Computed values

| Crystal | Space group | System | Method | Remark | Result |
|---|---|---|---|---|---|
| SrAt2 | P-3m1, No. 164 | - | rev-vdW-DF2 | - | single-crystal elastic constant C13 7.11 GPa; single-crystal elastic constant C33 16.12 GPa; single-crystal elastic constant C44 5.15 GPa; ν_VRH 0.281 |
| IrPtCo3Al5 | P4mm, No. 99 | - | MACE-MPA-0 (machine-learned potential) | - | lowest zone-centre optic mode frequency (negative when imaginary) 56.29 1/cm |
| Cd2ZnS2Se | P3m1, No. 156 | at a pressure of 6 GPa | GGA-PBEsol | without LO-TO splitting | highest-frequency Γ mode without LO–TO splitting 337 1/cm |
| HfTiRh6In4 | Amm2, No. 38 | +1% biaxial strain parallel to (001) | GGA-PBEsol | - | average volume per atom 16.2 Å³/atom |